DFT results

1. low-cristobalite SiO2(101) (single-silanol coverage: 4.9 nm⁻²), band of the Si-O stretch of OH bonded to Si and Sn (one mode per cell) at the reacting site before the step Sn-O-H* + HfCl4 → Sn-O-HfCl3* + HCl (earlier: SnCl4 binds at O-H and loses Cl as HCl, then H2O replaces the grafted group's Cl with OH, releasing HCl (three times)), A_cell = 1.6 nm²: GGA-PBEsol mean length of the stretching bonds 1.684 Å